Calculations on the (0001) surface of Mn3Ge2 [R-3m] with r²SCAN (remark: on the Mn3Ge side of (0001), next to Mn) yield a kinetic barrier to dissociation of surface-bound H<sub>2</sub>O with the r2SCAN meta-GGA of 0.72 eV, a r2SCAN H<sub>2</sub>O(g) dissociative chemisorption barrier of 0.28 eV, an E<sub>FS</sub>(H<sub>2</sub>O dissociation, adjacent fragments, r²SCAN) of -1.90 eV and a r2SCAN transition-state energy for H<sub>2</sub>O dissociation of 0.278 eV.

Calculations on a (3 1 -1)-oriented surface of monoclinic Hf<sub>2</sub>Zr<sub>2</sub>N<sub>3</sub> [C2/m] with r²SCAN (remark: on (31−1), nearest to Zr) yield a kinetic barrier to dissociation of surface-bound H<sub>2</sub>O with the r2SCAN meta-GGA of 0.25 eV and a r2SCAN transition-state energy for H<sub>2</sub>O dissociation of -0.5 eV.

With r²SCAN, we obtain for a (0 1 0)-oriented surface of orthorhombic TiMnB<sub>3</sub> [Cmcm] (remark: on (010), O next to Mn, H to B and Mn) a kinetic barrier to dissociation of surface-bound H<sub>2</sub>O with the r2SCAN meta-GGA of 0.76 eV, a r2SCAN H<sub>2</sub>O(g) dissociative chemisorption barrier of 0.27 eV and a r2SCAN transition-state energy for H<sub>2</sub>O dissociation of 0.265 eV.

Calculations on a (0 0 1)-oriented surface of orthorhombic Co<sub>5</sub>Ga<sub>6</sub> [Immm] with r²SCAN (remark: on (001), O next to Ga, H to Co) yield a kinetic barrier to dissociation of surface-bound H<sub>2</sub>O with the r2SCAN meta-GGA of 1.04 eV, a r2SCAN H<sub>2</sub>O(g) dissociative chemisorption barrier of 0.70 eV and a r2SCAN transition-state energy for H<sub>2</sub>O dissociation of 0.704 eV.